crystal  symmetry  method  total magnetic moment per atom [Bohr magnetons per atom]
Nb10Ge6C  P-31m  r2SCAN meta-GGA  0.0
YIn3S6  P21/m  r²SCAN+rVV10  0.0
pyrite-type SnO2  -  HSE06 hybrid DFT  0.0
Ni3Ir  I4/mmm  r2SCAN meta-GGA  0.8